Calculated properties

compound; space group; system; method; remark; result
gas-phase dissociative electron attachment e⁻ + MoCp(CO)2(NO) → MoCp(CO)2 + NO⁻; -; -; PBE0-D3(BJ)//ωB97X-D3(BJ); not checked against measurements; thermodynamic threshold energy at 0 K 3.25 eV
gaseous InMe(tBu); -; name: (tert-butyl)(methyl)indium; ωB97M-V without VV10//ωB97X-D3(BJ); -; μ 0.26 D
Ca3Hg2; P4/mbm, tetragonal; relaxed using the r2SCAN functional; r2SCAN + Boltzmann transport with a constant mean free path; "this method missed its lab check; the bands' parts of the mean Hall coefficient nearly cancel, so unequal scattering could change even its sign"; "initial slope dρ_H/dB of the ordinary Hall resistivity for B ∥ a at 295 K (negative if electron-like) -1.65 ×10⁻¹⁰ m³/C; low-field ordinary R_H (295 K, H ∥ c) 4.57 ×10⁻¹⁰ m³/C; direction-averaged ordinary low-field Hall coefficient R_H at 295 K (negative for electrons) 0.421 ×10⁻¹⁰ m³/C"
amorphous indium gallium zinc oxide with an atomic ratio of In:Ga:Zn = 1:1:4; -; "Zn atom (bonded to 5 O; to 4 O without the defect; 2.40 Å from the defect) at interstitial H (charge -1; as a hydroxyl; nearest metals Zn at 2.4 Å, Zn at 2.5 Å, Ga at 2.5 Å, Ga at 2.8 Å and In at 3.2 Å)"; LAK on r2SCAN geometries; "such values missed their lab check; a learned potential made the glass; it may ionize in a larger cell; metals trap two of the electrons, and in HSE06 such forms are almost never as stable as charge +1; includes a lasting rearrangement of the glass"; electric quadrupole interaction constant C_Q(⁶⁷Zn) 11.8 MHz
amorphous InGaZnO4; -; O atom (bonded to 1 In and 2 Ga at 1.88 to 2.21 Å), defect-free, quenched sample 2; LAK on r2SCAN geometries; "such values missed their lab check; a learned potential made the glass"; electric quadrupole coupling constant C_Q of the O-17 nucleus 3.12 MHz
isomerization of adsorbed cyclo[SiSiSi] to adsorbed open-chain SiSiSi on the (10-15) surface of ruthenium; -; -; r2SCAN+rVV10//rev-vdW-DF2; "the same calculation in rev-vdW-DF2 missed its lab check; an adsorbate's atoms are at most weakly bonded to each other"; activation barrier relative to the adsorbed reactant 1.04 eV
baddeleyite-type HfO2; -; La(Hf)–Va(O), O site type: 3 × Hf at mean 2.08 Å, spin polarization 1 μB at q = 0 and 0 μB at q = -1; HISS; -; "configuration coordinate displacement ΔQ for the 0/-1 transition 2.85 amu^½ Å; maximum atomic displacement between charge states 0 and -1 0.16 Å"
amorphous Al2O3 with 7.2×10¹⁴ OH/cm²; -; "reaction O-H* + MoCp2H2 → O-MoH2(C5H5)* + CpH (MoCp2H2 = bis(cyclopentadienyl)dihydridomolybdenum) at a full inhibitor layer of acetylacetone (enol) (bound by Hacac + OH* → C5H7O2* + H2O; 3.6 per nm²), cell footprint 1.11 nm², gas pressure set to 10 Pa"; transition-state theory on r2SCAN+rVV10; "not checked against measurements; from a constrained structure, not a true saddle; one patch of a glass that a learned potential made; the final products' energy is unknown; the slab has a lower form; with estimated vibrations"; "log10 of the net rate per site in s⁻¹ at 150 °C, ignoring competing reactions -50.6; log10 of the net rate per site in s⁻¹ at 250 °C, ignoring competing reactions -41.1; log10 of the net rate per site in s⁻¹ at 350 °C, ignoring competing reactions -34.6"
Si(SiH3)3-F + OH⁻ (Si-F cleavage in water, cluster model of halogen-etched Si); -; no further explicit waters, etchant at 1 mol/L, associative path; ωB97M-V/C-PCM//B3LYP-D4; "this method missed its lab check; with so few waters the separated reactants lie too high, so the etchant seems too reactive"; "ΔG‡(25 °C, largest rise from reactants or any earlier minimum) 31.7 kJ mol⁻¹; log10 of the per-bond transition state theory rate in s⁻¹ at 25 °C in 1 M etchant 7.2"
amorphous indium gallium zinc oxide with an atomic ratio of In:Ga:Zn = 1:1:2; -; "O atom (bonded to 1 In, 1 Ga and 2 Zn; 2.57 Å from the defect) at an O vacancy holding two H (charge +2; as one H on metal and a hydroxyl; the missing O was bonded to 1 In and 3 Zn; nearest metals Zn at 2.0 Å, Zn at 2.0 Å, In at 2.1 Å, Zn at 2.4 Å and Zn at 3.6 Å)"; HSE06 on r2SCAN geometries; "such values missed their lab check; a learned potential made the glass"; electric quadrupole coupling constant C_Q of the O-17 nucleus 3.60 MHz
F/RuAl(110) with 8.0 F atoms nm⁻² adsorbed on the originally clean surface; -; simulation cell with a 1.00 nm² cross-section parallel to the surface; r2SCAN+rVV10; "a rebuilt layer, which a real surface needn't reach; from a provisional projection; r2SCAN+rVV10's magnetism here may be an artefact"; "mean F-Al ICOHP for added F bonded to 2 Al -4.53 eV; avg. F-Al bond order from ICOBI, added F on 2 Al 0.36"
amorphous WO3 with 4.1 OH per nm² (a model of tungsten's native oxide); -; "reaction Hf(NMe2)4 → HfC8H24N4(H2)* (in which the surface's O-H bond parts, with what it took from the surface in brackets; Hf(NMe2)4 = tetrakis(dimethylamido)hafnium), 1.46 nm² cell, gas at 10 Pa"; transition-state theory on r2SCAN+rVV10; "this method missed its lab check on sticking probabilities; no saddle was found; one patch of a glass that a learned potential made; the product can fall back, so it assumes a further step that takes 1 s"; "log10 of the net rate per site in s⁻¹ at 150 °C, ignoring competing reactions 4.1; log10 of the net rate per site in s⁻¹ at 250 °C, ignoring competing reactions 4.1; log10 of the net rate per site in s⁻¹ at 350 °C, ignoring competing reactions 4.0; log10 of the net rate per site in s⁻¹ at 450 °C, ignoring competing reactions 3.5"